{"formula": "bare 4H-SiC(11-20)", "case": "recoil ejection of Si from the surface, kick along the outward normal to the Si atom, which has 3 Si-C bonds to the surface and lies 0.23 Å below the highest atom, 1.07 nm² cell at 0 K", "xc": "r2SCAN", "⟨d(Si-C)⟩ to the surface before the kick [Å]": 1.79}